Relaxed structures from a DFT study of the reaction SiHCl3* → SiCl3* + H* on Si-terminated Mo3Si(110) precovered with 16.3 O per nm²

They can include metastable forms and reference structures, such as a clean host or a free molecule. Learned potentials proposed many of the starting structures, and made any amorphous part.

A slab (Mo48O22Si24), relaxed in rev-vdW-DF2 with the first 32 atoms held:
94
Lattice="11.9807 0 0 -3.9936 11.2955 0 0 0 25" pbc="T T F"
Si 5.99 0 6
Si 9.984 1.412 6
Si 1.997 2.824 6
Si 5.99 4.236 6
Si -1.997 5.648 6
Si 1.997 7.06 6
Si 5.99 8.472 6
Si -1.997 9.884 6
Mo 0.499 0.706 6.865
Mo 3.494 0.706 6.865
Mo -0.499 3.53 6.865
Mo 8.486 3.53 6.865
Mo 4.493 6.354 6.865
Mo 7.488 6.354 6.865
Mo 0.499 9.178 6.865
Mo 3.494 9.178 6.865
Mo 7.987 0.706 7.729
Mo 5.99 2.118 7.729
Mo 3.994 3.53 7.729
Mo 1.997 4.942 7.729
Mo 0 6.354 7.729
Mo -1.997 7.766 7.729
Mo 7.987 9.178 7.729
Mo 5.99 10.589 7.729
Mo 1.498 2.118 8.594
Mo 10.483 2.118 8.594
Mo 6.489 4.942 8.594
Mo 9.485 4.942 8.594
Mo 2.496 7.766 8.594
Mo 5.491 7.766 8.594
Mo -1.498 10.589 8.594
Mo 1.498 10.589 8.594
Si 4.001 1.378 9.448
Si 0.006 4.332 9.434
Si 3.974 5.619 9.37
Si 7.989 7.039 9.4
Si -3.963 11.247 9.379
Si 8.041 2.82 9.472
Si 0.039 8.512 9.501
Si 3.99 9.94 9.462
Mo 5.514 3.446 10.297
Mo 2.543 3.57 10.308
Mo -2.531 9.113 10.35
Mo 9.493 0.638 10.407
Mo 6.532 0.745 10.413
Mo -1.472 6.383 10.377
Mo 1.508 6.364 10.442
Mo 6.535 9.226 10.381
Mo 0.028 2.176 10.94
Mo 4.016 7.796 10.945
Mo 5.948 6.293 11.013
Mo 2.004 0.737 11.258
Mo 10.017 3.558 11.268
Mo 7.943 4.966 11.337
Mo 2.094 9.165 11.38
Mo 0.009 10.664 11.401
Mo 3.65 4.974 11.933
O 10.913 0.755 12.002
Mo 4.298 2.24 12.043
Mo 8.274 7.647 11.979
Mo 7.544 2.221 12.138
Mo 0.582 4.634 12.1
Mo -0.411 7.892 12.119
Mo 4.575 10.275 12.159
O 2.037 5.974 12.588
Mo 7.133 10.022 12.654
Si -2.28 9.577 12.9
O -3.025 11.051 12.87
O 9.381 2.511 13.045
Si -1.747 5.956 13.009
O 1.353 8.203 13.016
Si 6.247 0.297 13.076
O 4.625 0.437 13.139
O 2.482 1.692 13.11
O 7.261 3.994 13.127
O -1.195 4.42 13.102
Si 5.869 4.835 13.239
O 8.614 6 13.169
O -0.69 9.68 13.223
O 2.827 10.084 13.282
Si 1.03 2.438 13.391
Si 5.076 7.363 13.402
Si 10.376 1.329 13.529
O 4.561 3.828 13.508
O 5.697 8.886 13.537
O 1.339 3.963 13.844
O 8.491 8.764 13.755
O 7.014 1.452 13.915
O -0.87 6.999 13.894
O 5.685 11.232 13.935
Si 1.988 7.059 14.149
O 3.612 7.404 14.138
O 5.89 6.149 14.242
O -0.221 1.781 14.285
